compound, symmetry, case, theory, remark, result
aqueous cleavage of the Si-O bond of Si(OH)3-OAl(OH)3⁻ (a cluster model of a silicate of Al) by HF with H3O⁺, -, "with 3 extra water molecules treated explicitly, 1 mol L⁻¹ preassembled etchant, via an associative pathway", PBE0-D3(BJ)/SMD//B3LYP-D4, "this method missed its lab check; the change with temperature is unreliable; the metal has fewer neighbors than in many solids, so may react far more easily than its film; the metal may hold too few waters; forms with a further bridge, which can be much lower, were left out", "log10 k (Eyring, per bond, k in s⁻¹, 80 °C, 1 M preassociated etchant) 5.6"
hexagonal La2O3, P-3m1, "C on O's site, net spin 1 μB at charge +3 and 2 μB at charge +2, in a metastable form at charge +2", DD-r²SCAN, "one charge is never the lowest (negative U); from an extrapolated curve; such barriers missed their lab check, and real ones can be far lower", "classical electron-capture energy barrier from the crossing of the configuration-coordinate curves, initial charge +3 0.04 eV"
amorphous In-Ga-Zn oxide (In:Ga:Zn = 1:4:1), -, "O atom (bonded to 2 In and 1 Ga; 2.60 Å from the defect) at interstitial H (charge -1; as a hydroxyl; nearest metals Ga at 2.4 Å, Ga at 2.5 Å, In at 2.5 Å, Ga at 3.3 Å and Ga at 3.5 Å)", HSE06 on r²SCAN geometries, "such values missed their lab check; a learned potential made the glass; the structure isn't a minimum in HSE06; metals trap two of the electrons, and in HSE06 such forms are almost never as stable as charge +1; includes a lasting rearrangement of the glass", electric quadrupole coupling constant C_Q of the O-17 nucleus 5.68 MHz
Si(001)-2×1 with adsorbed H on all spectator sites, -, "band of the symmetric Si-H stretch of SiH3 bonded to Si (one mode per cell) at the reacting site after the step SiH3Cl(g) → SiH3* + Cl* (at the two atoms of one dimer (bare Si and bare Si)), cell covering 2.4 square nanometres", rev-vdW-DF2, the product may have lower forms, avg. bond length (stretching bonds) 1.497 Å